We ran r2SCAN+rVV10//rev-vdW-DF2 on MoO adsorbed on Si-terminated tetragonal MoSi2(112) precovered with 16.9 Si per nm² (1.24 nm² cell) (remark: the same calculation in rev-vdW-DF2 missed its lab check on clean surfaces; the surface itself rearranges; the layer rearranges into a lower form than its reference; the layer has a lower arrangement that the search missed) and found that its formation energy (against Mo(s), H2O(g) and H2(g)) is -0.49 eV and its change in adsorption energy from the clean surface (positive if weaker) is 0.24 eV.